We ran rev-vdW-DF2//r²SCAN+rVV10 on the etch step *AuF2 + *F → AuF3(g) (the Au is an adatom, and takes F from the terrace) on F-covered Au(111) (3.4 F atoms per nm² on the terrace) (lateral cell area of 1.16 nm²) (remark: not checked against measurements) and found that its ΔE to the separated products is 2.90 eV, its ΔE$_{rxn}$ before desorption of the products is 0.55 eV and its energy change on desorption of the gaseous product is 2.35 eV.
When the reaction SiCl3* → SiCl2* + Cl* on Si-terminated TiSi(210) (axes b < c < a) is calculated with optB88-vdW//rev-vdW-DF2 (remark: not checked against measurements), the reaction energy for separately adsorbed reactants and products is -0.14 eV.
We ran optB88-vdW//rev-vdW-DF2 on decomposition of surface-bound Mo(cyclo-CCHCHCHCHCH) to adsorbed Mo and adsorbed cyclo-CCHCHCHCHCH on molybdenum (110) (remark: this method puts whole depositions too far uphill) and found that its reaction energy for separately adsorbed reactants and products is 0.53 eV.
We ran rev-vdW-DF2 on the dissociation of adsorbed CH$_3$C(CH)NH into adsorbed CH$_3$C(CH)N and H on the Al/Ni-terminated NiAl(110) surface (remark: not checked against measurements) and found that its reaction energy for separately adsorbed reactants and products is 0.15 eV.
When Rh(CH$_2$CHCH$_2$)(CO)* dissociation into Rh(CH$_2$CHCH$_2$)* and CO* on Rh(111) is calculated with optB88-vdW//rev-vdW-DF2 (remark: this method puts whole depositions too far uphill), the reaction energy for separately adsorbed reactants and products is 0.13 eV.
When the reaction H2O* + O* → 2 OH* on Al-terminated γ-TiAl(110) is calculated with RPBE//rev-vdW-DF2 (remark: not checked against measurements), the reaction energy for separately adsorbed reactants and products is 0.01 eV.
When the reaction cyclo[C(C)CCHCHCHCH]* → CCHCHCHCHCC* on Ru(10-15) is calculated with optB88-vdW//rev-vdW-DF2 (remark: not checked against measurements), the reaction energy for separately adsorbed reactants and products is 0.26 eV.
We ran optB88-vdW//r²SCAN+rVV10 on the reaction AlMe2(OiPr) → AlMe(OiPr)* + Me* (AlMe2(OiPr) = isopropoxodimethylaluminium) on amorphous HfO2 with 6.7 OH per nm² (1.19 nm² cell) (remark: not checked against measurements; one patch of a glass that a learned potential made) and found that its final-state energy with products adsorbed, relative to reactants at infinite separation is -2.12 eV.
When Ti(C2H5)I3* dissociation to TiI3* + C2H5* on Al3Ti(110)-Al is calculated with RPBE//rev-vdW-DF2 (remark: this method puts whole depositions too far uphill), the reaction energy for separately adsorbed reactants and products is -0.23 eV.
We ran r²SCAN+rVV10//rev-vdW-DF2 on the reaction Mo(NH2)(CO)4* → Mo(NH2)(CO)3* + CO* on Mo/N-terminated β-Mo2N(001) (remark: this method puts whole depositions too far uphill) and found that its reaction energy for separately adsorbed reactants and products is -0.29 eV.
When the reaction Ru(Me-amd)2(CO)2* → Ru(CH3NC(CH3)NCH2)(Me-amd)(CO)2* + H* on Ru/Si-terminated CsCl-type RuSi(110) (Me-amd: N,N'-dimethylacetamidinate) is calculated with r²SCAN+rVV10//rev-vdW-DF2 (remark: this method puts whole depositions too far uphill), the reaction energy for separately adsorbed reactants and products is -1.85 eV.
We ran HSE06-D3(BJ)//r²SCAN+rVV10 with a CCSD(T) cluster correction on the etch step (*O)3Si(CH3) + H2O(g) → (*O)2Si(CH3)(OH) + *OH (H2O breaking the Si-O back bond) on amorphous SiO$_2$ slab with 4.1 Si-bound CH$_3$ groups per nm² of surface (surface Si with pre-reaction bonds to O of 1.61, 1.64 and 1.66 Å and to C of 1.84 Å, of which the 1.66 Å one breaks, lateral cell area 1.45 nm²) (remark: not checked against measurements; may include the release of crowding strain; one patch of a glass that a learned potential made; one site of one small amorphous model) and found that its product energy relative to the separated reactants is -1.01 eV.
We ran ωB97M-V//r²SCAN+rVV10 on the reaction O-H* + SiMe2(C2H4CF3)(NMe2) → O-SiMe2(C2H4CF3)* + HNMe2 (SiMe2(C2H4CF3)(NMe2) = (dimethylamino)dimethyl(3,3,3-trifluoropropyl)silane) on OH-terminated amorphous Al$_2$O$_3$ (7.2 OH nm⁻²) (lateral cell area: 1.11 nm²) (remark: not checked against measurements; one patch of a glass that a learned potential made; the gaseous product is hardly bound there; the slab has a lower form) and found that its final-state energy with products adsorbed, relative to reactants at infinite separation is -0.74 eV.
We ran HSE06-D3(BJ)//r²SCAN+rVV10 on the reaction MoOF4 → MoOF3* + F* on amorphous Si3N4 with 4.3 NH2 and 4.3 NH per nm² (1.16 nm² cell) (remark: not checked against measurements; its edge-sharing tetrahedra may be unusually reactive; one patch of a glass that a learned potential made; other bonds change too; the slab has a lower form) and found that its final-state energy with products adsorbed, relative to reactants at infinite separation is -2.13 eV.
We ran optB88-vdW//r²SCAN+rVV10 on the reaction RuCpEt(CO)2 → Ru(C5H5)(CO)2* + Et* (RuCpEt(CO)2 = dicarbonyl(cyclopentadienyl)(ethyl)ruthenium) on W (110), bare (lateral cell area: 1.13 nm²) (remark: not checked against measurements) and found that its annealed-surface reaction energy, separated reactants to adsorbed products is -4.68 eV.
We ran RPBE//rev-vdW-DF2 on MoOCl$_2$(a) → MoCl$_2$(a) + O(a) on the Si-terminated (112) face of the tetragonal polymorph of MoSi$_2$ (remark: this method puts whole depositions too far uphill) and found that its reaction energy for separately adsorbed reactants and products is -0.72 eV.
We ran r²SCAN+rVV10 on the etch step (*Ge)2SiCl2 → the surface without it + SiCl2(g) (SiCl2 leaving; once the site has reacted with 1 Cl2; Ge in place of three of the site's Si neighbours) on Si(100)-(2×1):Cl with one Cl on each dimer atom (lateral cell area of 1.18 nm²) (remark: this method missed its lab check on desorption; includes the strain of a crowded layer) and found that its ΔE to the separated products is 1.33 eV and its energy change on desorption of the gaseous product is 0.26 eV.
When the reaction cyclo[CH(O)CH2CH2CHCHCH2CH2CH]* → cod* + O* on Ir(111) (cod: 1,5-cyclooctadiene) is calculated with optB88-vdW//rev-vdW-DF2 (remark: not checked against measurements), the reaction energy for separately adsorbed reactants and products is -0.26 eV.
We ran HSE06-D3(BJ)//r²SCAN+rVV10 on the etch step (*Ge)2SiF2 → the surface without it + SiF2(g) (SiF2 leaving; once the site has reacted with 1 F2) on Si0.5Ge0.5(100)-(2×1), with one F on each dimer atom (at a site where one Si atom starts bonded to F at 1.58, F at 1.59, Ge at 2.37, Ge at 2.37 Å, 1.22 nm² cell) (remark: r2SCAN+rVV10 missed its lab check on desorption; one random arrangement of the alloy) and found that its ΔE to the separated products is 2.88 eV.
We ran r²SCAN+rVV10 on the reaction Si-CH3 + NH3 → Si-NH2 + CH4 of one molecule with one Si-CH3 bond in organosilicate glass (SiCOH) with one methyl group to each Si (modelled as Si22C22O33H66) (at one 1.85 Å bond picked as typical, with the attacked Si bonded to 3 O and 1 C, and the leaving C to 3 H and 1 Si at angles of 110°, 111° and 112° to the bond) (remark: this method missed its lab check on reaction energies; the glass is a bond-switching model) and found that its reaction energy ΔE (from the isolated molecule and bare glass, byproduct released as gas, negative if favorable) is -0.70 eV.
We ran r²SCAN+rVV10//rev-vdW-DF2 on the elementary step AlH$_2$* + * → AlH* + H* on θ-CuAl$_2$(001) with Al termination (remark: this method puts whole depositions too far uphill) and found that its reaction energy for separately adsorbed reactants and products is 0.28 eV.
We ran r²SCAN+rVV10 on the reaction MoO2Cl2 → MoO2Cl* + Cl* at a full inhibitor layer of trimethoxy(propyl)silane (bound by Si(nPr)(OMe)3 → SiC6H15O3* + ½ H2; 1.8 per nm²), less one molecule per cell, on Pt (111), bare (lateral cell area: 1.67 nm²) (remark: not checked against measurements) and found that its final-state energy with products adsorbed, relative to reactants at infinite separation is -2.34 eV.
We ran HSE06-D3(BJ)//r²SCAN+rVV10 on the reaction CH3* + H* → CH4(g) (recombinative desorption) at two neighbouring top atoms (Ga-CH3 and Ga-H) on otherwise H-terminated GaN(0001) with one Si atom substituted at the nearest equivalent top-layer site not bonded to the reaction site (H coverage of 3/4 monolayer, surface supercell of 1.05 nm²) (remark: not checked against measurements; its electronic state is in doubt) and found that its reaction energy including product desorption is 2.11 eV.
We ran rev-vdW-DF2 on the reaction SiClI$_3$(a) → SiI$_3$(a) + Cl(a) on PtSi(011), Si termination, b < a < c axis convention (remark: not checked against measurements; a pose with a barely broken bond is lower) and found that its reaction energy for separately adsorbed reactants and products is -1.57 eV.
We ran rev-vdW-DF2//r²SCAN+rVV10 on the reaction Ru(tmm)(CO)3 → Ru(tmm)(CO)2* + CO* (Ru(tmm)(CO)3 = tricarbonyl(trimethylenemethane)ruthenium) at a full inhibitor layer of (dimethylamino)trimethylsilane (bound by SiMe3(NMe2) → SiC3H9* + C2H6N*; 1.3 per nm²) on clean C54-TiSi$_2$(001) (lateral cell area: 1.57 nm²) (remark: not checked against measurements; the inhibitors move aside, over an unknown barrier; the slab has a lower form) and found that its final-state energy with products adsorbed, relative to reactants at infinite separation is -0.98 eV.
When the reaction [C2H3O2]* + WF6 → F* + [C2H3O2]WF5* at a full inhibitor layer of acetic acid (bound by AcOH → C2H3O2* + ½ H2; 5.6 per nm²) on bare TiN(100) (1.78 nm² cell) is calculated with r²SCAN+rVV10 (remark: not checked against measurements), the final-state energy with products adsorbed, relative to reactants at infinite separation is -0.78 eV.
When the decomposition of surface-bound SiC to surface-bound carbon and silicon atoms on aluminum/cobalt-terminated CoAl(110) is calculated with RPBE//rev-vdW-DF2 (remark: not checked against measurements), the reaction energy for separately adsorbed reactants and products is -0.52 eV.
We ran RPBE//rev-vdW-DF2 on the reaction Ta(NH2)Cp(CO)* → TaCp(CO)* + NH2* on N-terminated ε-TaN(10-11) (remark: this method puts whole depositions too far uphill) and found that its reaction energy for separately adsorbed reactants and products is -0.66 eV.
We ran rev-vdW-DF2 on Br atom transfer from adsorbed SiH$_3$Br to the Si-terminated Mo$_5$Si$_3$(110) surface, leaving SiH$_3$* (remark: not checked against measurements) and found that its reaction energy for separately adsorbed reactants and products is -1.02 eV.
We ran RPBE//rev-vdW-DF2 on the dissociation of adsorbed Al(CH$_3$)Cl$_2$ into adsorbed Al(CH$_3$)Cl and Cl on the Al/Rh-terminated RhAl(110) surface (remark: this method puts whole depositions too far uphill) and found that its reaction energy for separately adsorbed reactants and products is -0.10 eV.
When the decomposition of C$_2$H$_4$* to CH$_2$CH* and H* on the Sc/Si-terminated (010) surface of ScSi indexed with c < a < b is calculated with RPBE//rev-vdW-DF2 (remark: not checked against measurements), the reaction energy for separately adsorbed reactants and products is 0.10 eV.
We ran RPBE//rev-vdW-DF2 on Ta(N(CH$_3$)$_2$)5 → Ta(N(CH$_3$)$_2$)4 + N(CH$_3$)$_2$ (all species adsorbed, TaSi$_2$(10$\bar{1}$2), Si termination) (remark: this method puts whole depositions too far uphill) and found that its reaction energy for separately adsorbed reactants and products is -1.02 eV.